First-principles data

With r2SCAN meta-GGA, we obtain for ScGaO3 in Pnma a calculated band gap of 5.20 eV.